[rev-vdW-DF2] transition-state structure for H diffusing into the Pt(111) slab, H coverage 10.6 nm⁻² (5 per cell), least strongly bound atom between its lowest-energy surface and subsurface (depth ≤ 2.15 Å) sites, others stay on the surface: signed vertical distance of H above the clean slab's top atoms = -0.91 Å, shortest d(H–Pt) = 1.70 Å, distance from H to its nearest H neighbor in the adlayer = 2.28 Å, Bader charge on H = 0.07 e
[HSE06] Hf on Si's site near the interface of pseudomorphic Si0.75Ge0.25 on Si(001), 2.0 Å into Si from interface 1, 4-fold Si-coordinated site (remark: one site in one model; shallow levels aren't counted): stable charge state for E_F from E_V to E_C in Si0.75Ge0.25 = 0.00 e
[PBEsol ΔSCF on r2SCAN+rVV10 geometries] β-Si3N4(0001) with 6.0 NH2 and 6.0 NH per nm², C atom (in a molecule with no bond to the surface; bonded to N and 3 C; one of 2 alike) of intact adsorbed W(NtBu)2(NMe2)2, coverage 0.67 per nm² (remark: its lab check passed, but had no case like this): C 1s core ionization energy (relative to the vacuum level of the surface with no adsorbate, calibrated using one experimental peak) = 290.30 eV
[r2SCAN ΔSCF on r2SCAN+rVV10 geometries] OH-terminated α-cristobalite SiO2(101) bearing 4.9 single Si–OH groups per square nanometer, C atom (in a molecule with no bond to the surface; bonded to H, N and 2 C; one of 2 alike) of intact adsorbed SiH3(NiPr2), θ = 0.61 nm⁻² (remark: not checked against measurements): core-level C 1s binding-energy shift (relative to C bonded to H, N and 2 C in gaseous SiH3(NiPr2)) = 0.08 eV
[optB88-vdW//rev-vdW-DF2] CH2N adsorbed on Al/Ru-terminated RuAl(110) (remark: the same calculation in rev-vdW-DF2 missed its lab check): E_form (ref. CH4(g), NH3(g), H2(g)) = 0.53 eV
[LAK on r2SCAN geometries] non-crystalline In-Ga oxide of metal composition In:Ga = 1:5, O atom (bonded to 1 In and 2 Ga; 3.09 Å from the defect) at interstitial H (charge -1; as a hydroxyl; nearest metals Ga at 2.6 Å, Ga at 2.7 Å, Ga at 2.8 Å, Ga at 2.9 Å and Ga at 3.0 Å) (remark: such values missed their lab check; a learned potential made the glass; metals trap two of the electrons, and in HSE06 such forms are almost never as stable as charge +1; includes a lasting rearrangement of the glass): ¹⁷O QCC (C_Q) = 5.30 MHz
[r2SCAN] monoclinic hafnium(IV) oxide in P21/c, no. 14, Y at the Hf position neighboring an interstitial H atom, energetically preferred configuration in each charge state (remark: the pair may not be bound; not checked against measurements): minimum eigenvalue of the elastic dipole tensor P(q = -2), electron chemical potential at the VBM (positive for a defect that expands the host) = 8.3 eV, middle of the three eigenvalues of the elastic dipole P, charge state q = -2, Fermi level pinned at the VBM, P > 0 for expansion = 12.5 eV, elastic dipole tensor, max. principal value (q = -2, E_F at VBM, > 0 for expansion) = 19.4 eV
[r2SCAN on HSE06 geometries] zinc-blende GeSi, Mn at the Si position, an ordered alloy, charge -2, spin 5/2, about Td symmetry, nucleus: Mn with 4 Ge at 2.46 Å, part of the defect and with the most spin (remark: not checked against measurements; a mean over unlike nuclei or directions): ⁵⁵Mn quadrupole coupling constant C_Q = 0.00 MHz
[optB86b-vdW on r2SCAN geometries] titanium(IV) carbide (TiC) in Fm-3m, no. 225, vacancy-mediated Os diffusion, on the C sublattice, in a pair with one C vacancy (remark: not checked against measurements; an upper bound; activation energies built on it missed their lab check): E_m (3D) = 1.90 eV, energy of the highest solute–vacancy exchange transition state above the lowest-energy solute–vacancy pair = 0.80 eV
[r2SCAN] Sc segregant at the N-terminated Cu(111)/TiN(111) coincidence interface, one solute atom per 0.66 nm², with TiN strained -2.4% and -2.4% to fit a 4:3 surface-cell match at 30° rotation (remark: this method missed its lab check; an idealized interface, with no sites tried inside the TiN; the two sides sheared, so it depends on the coverage): effect of solute on work of separation, per solute atom, Rice-Wang (positive = cohesion-enhancing, negative = embrittling), TiN-side fracture surface carrying the solute = -2.07 eV, change in interfacial work of separation ΔW_sep per area, solute on the TiN side after fracture = -0.50 J/m²
[HSE06] Al,Gd-codoped t-HfO2 (P42/nmc) with 6.25% Al and 6.25% Gd on the cation sublattice and 3.12% of O sites vacant for charge compensation, fully relaxed, single Hf28Al2Gd2O62 SQS (remark: not checked against measurements; the tetragonal cell is distorted, and is tetragonal only on average): min(a_pc, b_pc, c_pc) = 5.094 Å, pseudocubic lattice parameter b_pc, with a_pc ≤ b_pc ≤ c_pc = 5.097 Å, largest of the three pseudocubic cell lengths = 5.155 Å
[r2SCAN] interstitial Ca in a-Si:H with 10 at.% H, q = +2, mean over supercells (remark: a learned potential made the glass): total magnetic moment in the initial state of migration = 0.0 μ_B, distance from Ca to its nearest atom at the start of migration = 2.34 Å, deformation energy of the glass, initial site of the hop = -0.24 eV